| Compound | Symmetry | System | Method | Remark | Result |
|---|---|---|---|---|---|
| 4H-SiC | P63mc | O_{i}–Ti_{Si}, 4H polytype, charge -1, spin 1/2, on the quasi-cubic site of Si, about Cs symmetry, nucleus: Ti with 1 O at 1.95 Å and 4 C at 2.03 to 2.08 Å, part of the defect and with the most spin | PBEsol on HSE06 geometries | transition-metal guests' couplings missed their lab check; this charge is never the stable one; sensitive to the k-mesh; much of the isotropic part may be the PAW potential's error; rough, as it's sensitive to the k-mesh; the orbital term is left out, and may be large | isotropic hyperfine parameter a for ⁴⁷Ti 0.94 MHz |
| amorphous InGaO_x (In/Ga = 1/1) | - | Ga atom (neighbours O at 1.81, 1.89 and 1.91 Å; H at 1.61 Å; nearest metal In at 2.97 Å; 1.61 Å from the defect) at an O vacancy holding one H (charge -1; as H on metal; the missing O was bonded to 3 In and 1 Ga; nearest metals Ga at 1.9 Å, In at 2.4 Å, In at 2.6 Å, In at 2.7 Å and In at 3.1 Å) | LAK ΔSCF on r²SCAN geometries | not checked against measurements; a learned potential made the glass; it may ionize in a larger cell; metals trap two of the electrons, and in HSE06 such forms are almost never as stable as charge +1; includes a lasting rearrangement of the glass; without the cell's charged background, about 0.2 eV higher per unit of positive charge | ΔEB(Ga 2p) with respect to the pristine-film Ga average 0.09 eV |
| amorphous 3:2:1 indium-gallium-zinc oxide | - | O atom (neighbours Zn at 1.94 Å (which has 4 O), Zn at 1.95 Å (4 O), In at 2.15 Å (4 O), In at 2.46 Å (6 O); 2.62 Å from the defect) at an O vacancy holding one H (charge -1; as H on metal; the missing O was bonded to 1 In, 1 Ga and 1 Zn; nearest metals Zn at 1.9 Å, Ga at 1.9 Å, In at 2.2 Å, Ga at 3.2 Å and In at 3.7 Å) | HSE06 on r²SCAN geometries | such values missed their lab check; a learned potential made the glass; metals trap two of the electrons, and in HSE06 such forms are almost never as stable as charge +1 | ¹⁷O QCC (C_Q) 3.28 MHz; asymmetry ηQ of the quadrupole coupling tensor 0.23 |
| 1L MoS2 with 8.6 F_S substitutions per nm² | - | recoil ejection of MoF from the surface, kick along the outward normal to the group MoF as a whole with ligands that it shared with its neighbours, which has 3 Mo-S, 2 Mo-F and 2 F-Mo bonds to the surface and whose Mo lies 1.90 Å below the highest atom, 1.40 nm² cell at 0 K, one trajectory after a recoil of 10.65 eV, the departing fragment being the kicked atoms with any ligands that hung on them, less any that have broken away | r²SCAN molecular dynamics | - | height gained by the departing fragment at t = 140.5 fs 3.54 Å; height gained by the departing fragment at t = 172.87 fs 4.03 Å; height gained by the departing fragment at t = 215.37 fs 4.51 Å; height gained by the departing fragment at t = 260.43 fs 5.01 Å |
| Ir(C2H4)2(a) → Ir(C2H4)(a) + C2H4(a) on the iridium (100) surface | - | - | rev-vdW-DF2 | - | d(Ir–C) at the transition state for the bond being cleaved 2.99 Å; rigid-slab imaginary frequency at the first-order saddle point, given as a positive number 93 cm⁻¹; net Bader charge of the adsorbate at the transition state -0.08 e; ZPE(TS) − ZPE(reactant state) -0.02 eV |
| amorphous Mo2C with one Mo atom replaced by Sb | - | mean over sites | RPBE on r²SCAN geometries | not checked against measurements; a learned potential made the glass | formation energy of the substitutional atom, bulk Sb and Mo references 1.55 eV |
| cubic InP | F-43m | undissociated screw dislocation with interstitial Li at its core,, Burgers vector 1/2⟨110⟩, line along ⟨110⟩, core structure: glide set, reconstructed with a double period, one defect per 16.7 Å of line | r2SCAN | - | shortest interatomic distance from Li in the bulk crystal (charge state +1) 2.54 Å; Löwdin partial charge of Li in the bulk for the +1 charge state 0.75 e |
| O vacancy with 2 added F atoms near the amorphous La2O3/amorphous HfO2 interface | - | 0.5 Å into the amorphous HfO2 from interface 1 | HSE06 | one site in one model; its depth differs with its charge; this method missed its lab check | Fermi-contact term A_iso for O-17, atom of highest spin density, q = +4 -17.5 MHz |
| dissociation of adsorbed HCOOH into adsorbed HCO and adsorbed OH on Ru(0001) bearing 0.6 p-cymene molecules per nm² | - | 1.59 nm² cell, cymene: p-cymene | harmonic transition-state theory on RPBE//rev-vdW-DF2 | an adsorbed state may be short-lived | common logarithm of the rate constant of the back reaction in s⁻¹ per site, at 300 °C and unit coverages 5.4 |
| zinc-blende GaAs | F-43m | interstitial Cl, charge +1, no free-carrier scattering, 1e20 defects/cm³ | r²SCAN + T-matrix and Boltzmann transport | this method missed its lab check on dopants that give free carriers; the defect's scattering is probably a little low; rough, as an atom is too loosely held to be harmonic | avg. phonon-defect scattering rate (ΔIFC only, f = 0.5 THz) 0.025 ns⁻¹; avg. phonon-defect scattering rate (ΔIFC only, f = 1 THz) 0.70 ns⁻¹; avg. phonon-defect scattering rate (ΔIFC only, f = 1.5 THz) 31 ns⁻¹; avg. phonon-defect scattering rate (ΔIFC only, f = 2 THz) 67 ns⁻¹; avg. phonon-defect scattering rate (ΔIFC only, f = 3 THz) 52 ns⁻¹; avg. phonon-defect scattering rate (ΔIFC only, f = 4 THz) 15 ns⁻¹ |
| diamond(100)-(2×1), with one H on each dimer atom, after replacing 7.9 H per nm² by Br | - | 1.01 nm² cell | r²SCAN+rVV10 | this method missed its lab check on level shifts | E_VBM − E_vac for the upper half of the slab -6.24 eV; LUMO energy of the top half of the slab with respect to the vacuum level -2.07 eV |
| bare Si(111), with adatoms and rest atoms (2×2) | - | Si atom (in ClH2Si; bonded to 2 H and Cl, and to Si of the surface) of reacted SiH2Cl2 (split into ClH2Si (on Si) and Cl (on Si)), coverage 0.65 per nm² | HSE06 ΔSCF on r²SCAN+rVV10 geometries | its lab check passed, but had no case like this; the real surface's full reconstruction is left out; other products may be lower | Si 2p3/2 core-level binding energy (CLBE, from the surface's pre-adsorption vacuum level, aligned to one measured peak) 105.79 eV; binding energy offset of the silicon 2p3/2 photoemission peak from the substrate's own peak 1.69 eV |
| amorphous InGaZnO4 surface with OH at an areal density of 6.9 nm⁻² | - | surface Zn atom (bonded to 4 O; 2.6 Å below the adsorbate-free surface's top heavy atom) beside the adsorbed product of the step O-BCl2* + H2O → O-BCl(OH)* + HCl (earlier: BCl3 binds at O-H and loses Cl as HCl), coverage 0.86 per nm² | r²SCAN ΔSCF on r²SCAN+rVV10 geometries | its lab check passed, but had no case like this; one small patch, and a learned potential made the glass; the surface is metastable, as it has a lower form; its calibration, in a metal, may not carry over; the product may have lower forms | Zn 2p3/2 core-level binding energy (CLBE, from the surface's pre-adsorption vacuum level, aligned to one measured peak) 1026.06 eV |
| hydroxylated monoclinic HfO2 (001) facet with 7.6 μ-OH groups per nm² | - | surface Hf atom (bonded to 6 O, and to F of the adsorbate; 1.0 Å below the adsorbate-free surface's top heavy atom) beside reacted HF (split into F (on Hf) and H (on O)), coverage 0.95 per nm² | r²SCAN ΔSCF on r²SCAN+rVV10 geometries | its lab check passed, but had no case like this; other products may be lower; less sure for a transition metal in a compound | binding energy offset of the hafnium 4f7/2 photoemission peak from the substrate's own peak 0.43 eV; initial-state component of the Hf 4f7/2 binding energy shift with respect to the substrate line 0.08 eV; final-state term of ΔEB(Hf 4f7/2) relative to the substrate peak 0.35 eV |
| a single B adatom on Ag(100) | - | - | transition-state theory on RPBE | the same calculation in r2SCAN+rVV10 missed its lab check on barriers; the saddle lies beneath the surface; the prefactor is assumed, and may be tenfold off | single-path hopping rate in the most favorable direction at 25 °C 0.32 s⁻¹; single-path hopping rate in the most favorable direction at 100 °C 190 s⁻¹; single-path hopping rate in the most favorable direction at 250 °C 290000 s⁻¹; single-path hopping rate in the most favorable direction at 400 °C 1.8e+07 s⁻¹ |
| Si2H6* → 2 SiH3* at the Si-terminated NbSi2(10-12) surface covered beforehand by 7.8 CH3O per square nanometre | - | 1.53 nm² cell | harmonic transition-state theory on r²SCAN+rVV10//rev-vdW-DF2 | the same calculation in rev-vdW-DF2 missed its lab check on clean surfaces' barriers; the surface itself rearranges; the layer rearranges into a higher form than its reference, and a lower one may exist; the barrier may be too low, as DFT didn't follow the whole path | common logarithm of the rate constant of the back reaction in s⁻¹ per site, at 300 °C and unit coverages -10.2 |